Simulation summary

CsLiNb2Se6 (R32); PBE; volume 25 Å³ per atom